With r2SCAN with HSE06 band edges, we obtain for a F substitutional on O (F_O) in YBO₂Se (Cmc2₁) (site 4a at 0 0.12 0.52) a number of unpaired electrons (q = +1) of 0.00, a number of unpaired electrons (q = 0) of 1 and a number of unpaired electrons (q = -1) of 0.00.

Calculations on a Cl substitutional on O (Cl_O) in PdSeO₃ (C2/m) (site 4i at 0.11 0 0.87) with r2SCAN+rVV10 with HSE06 band edges (remark: further charges may be stable) yield a transition level ε(+/0) measured from the VBM of 1.19 eV and a transition level ε(+/0) measured down from the CBM of 1.00 eV.

With DFT-r2SCAN, we obtain for the (0001) surface of SrPdWO6 (P312) (ending in half a plane of Sr over 3 O, from the bulk band edges) an electron affinity χ of 2.4 eV.

With DFT-r2SCAN, we obtain for a (100) slab of karrooite (MgTi₂O₅) (MgTi₂O₅ termination above MgTi₂O₅) a surface energy γ of 1.0 J m⁻².

Calculations on the (001) surface of beta-MgMoO4 (C2/m) (ending in 2 O over Mg (out of MgO) and 2 O, from the bulk band edges) with DFT-r2SCAN yield an electron affinity χ of 3.8 eV.

With r2SCAN+U, we obtain for a (101) slab of ZnNi₄O₅ (C2/m) (ZnNi₄O₅ termination above ZnNi₄O₅) an outward relaxation of surface O atoms relative to the slab center of -0.01 Å, an outward relaxation of surface Ni atoms relative to the slab center of -0.04 Å and an outward relaxation of surface Zn atoms relative to the slab center of -0.02 Å.

With DFT-r2SCAN, we obtain for the (001) surface of WRu6Al5 (Cmmm) (ending in half a plane of Al over 3 Ru) a surface energy γ of 3.0 J m⁻².

Calculations on a neutral vacant H site (Va_H) in C₁₄H₈Cu₂N₆O (C2/c) (site 8f at 0.21 0.12 0.8, H-rich) with r2SCAN+rVV10 yield a defect formation energy (no ionic relaxation) of 2.78 eV and a change in net magnetic moment of 1 μB.

Calculations on Ca₅MgTe₆ (C2/m) with r2SCAN+rVV10 with HSE06 band edges yield a Fermi-level limit for hole doping measured upward from the top of the valence band of -0.29 eV and a depth of the n-type pinning level below EC of 0.07 eV.

Calculations on Li on Mg's site in Na2MgSi5O12 (P2/c) with r2SCAN with HSE06 band edges yield a transition level ε(0/-) measured from the VBM of 2.20 eV and a transition level ε(0/-) measured down from the CBM of 4.80 eV.

Calculations on a (110) slab of CuZn₂GaS₄ (I4̄2m) (CuGaS₂ termination above Zn₂S₂ and, on the other side, Zn₂S₂ termination above CuGaS₂) with DFT-r2SCAN yield a mean surface energy γ of 0.56 J m⁻² and a mean tensile surface stress τ (in-plane average) of 0.3 N/m.

Calculations on the (102) surface of La2MoO6 (I-42m) (ending in O (out of LaO) over La (out of LaO) and O, from the bulk band edges) with DFT-HSE06 yield an ionization potential (IP) of 7.2 eV.

With DFT-r2SCAN, we obtain for a (103) slab of BaIr₂B₂ (I4/mmm) (a half-occupied layer of Ba termination above B) an electron work function of 3.0 eV.

With DFT-HSE06, we obtain for the Al–Sr complex (Al_Zr–Sr_Hf) in HfZrO₄ (Pc) (an ordered alloy) (remark: the host may rearrange around Al_Zr–Sr_Hf(0); shallow levels aren't counted) a highest stable charge state of 0 e.

With DFT-r2SCAN, we obtain for a (110) slab of Cu₂InBSe₄ (I4̄) (Se termination above CuB, from the bulk band edges) an ionization potential (IP) of 5.3 eV.

With r2SCAN with HSE06 band edges, we obtain for a Mg-on-Ca antisite (Mg_Ca) in huntite (CaMg₃(CO₃)₄) (in the growth that favours it most) (remark: further charges may be stable) a formation energy with the Fermi level at midgap of 0.74 eV.